hybrid DFT (HSE06) run on RbLa₂NbO₆ (space group C2/m) finished: calculated least direct gap = 5.29 eV, calculated band gap with spin-orbit coupling = 5.27 eV
r2SCAN+rVV10 run on C22H24N2O8 (space group P-1) finished: elastic constant (C44) = 4.1 GPa, elastic constant (C55) = 22.4 GPa, elastic constant (C66) = 10.1 GPa, elastic constant (C14) = 1.1 GPa, elastic constant (C15) = -10.3 GPa, elastic constant (C16) = 6.2 GPa
r2SCAN+rVV10 shifted to the HSE06 gap run on Pb₂Cl₃F (space group C2/m) finished: onset of direct absorption at 1 per μm = 4.38 eV, calculated onset above band gap = 0.29 eV, onset of direct absorption at 10 per μm = 5.11 eV, direct absorption at 589 nm = 0.00 per μm, efficiency of an ideal solar cell 0.5 μm thick by direct absorption = 0.0 %
DFT (r2SCAN) run on Ni₂CuAl (space group Fm3̄m) finished: magnetic moment = 0.1 μB per atom
DFT (r2SCAN) run on ScTa₄Fe₅ (space group P4/mmm) finished: shear modulus = 76.8 GPa, Young's modulus = 201 GPa, Poisson ratio = 0.31, density = 12 g/cm³, hydrostatic bulk modulus = 174 GPa, universal anisotropy index = 0.19
hybrid DFT (HSE06) run on Ba₂SeICl (space group P3m1) finished: calculated band gap = 3.9 eV
r2SCAN+rVV10 shifted to the HSE06 gap run on K₂SmYS₄ (space group P2/m) finished: refractive index at 589 nm (perpendicular to the ab plane) = 2.17, refractive index at 589 nm (along b) = 2.30, refractive index at 589 nm (along a) = 2.31
hybrid DFT (HSE06) run on α-Cu2P2O7 (space group C2/c) finished: calculated least direct gap = 4.33 eV
r2SCAN+U+rVV10 run on Tl₂LaMnBr₈ (space group P1̄) finished: mean Bader charge (Tl) = 0.72 e, mean Bader charge (La) = 2.03 e, mean Bader charge (Mn) = 1.42 e, mean Bader charge (Br) = -0.61 e
DFT (r2SCAN) run on Ca₄Ta₂O₉ (space group P6₃/m) finished: electron density of states mass = 2.1 m_e, effective density of conduction states at 300 K = 7.8e+19 per cm³, distance to the next conduction band = 0.00 eV, hole mass = 5.2 m_e, hole density of states mass = 10 m_e, effective density of valence states at 300 K = 8.2e+20 per cm³
DFT (r2SCAN) run on La2Pd4AgSi3 (space group P-4m2) (remark: metallic, and in good metals electrons carry most of the heat) finished: bulk over shear modulus = 4.31, longitudinal sound speed = 4.53 km/s, transverse sound speed = 1.91 km/s, mean sound speed = 2.16 km/s, Debye temperature = 241 K, minimum lattice thermal conductivity = 0.65 W/(m K)
DFT (r2SCAN) run on PdCuSn2 (space group P21/m) finished: electrons per atom (filled shells, Pd 4d) = 9.3, band centre from the Fermi level (filled shells, Pd 4d) = -3.63 eV, electrons per atom (filled shells, Cu 3d) = 9.7, band centre from the Fermi level (filled shells, Cu 3d) = -3.20 eV, electrons per atom (filled shells, Sn 5s) = 1.6, band centre from the Fermi level (filled shells, Sn 5s) = -7.08 eV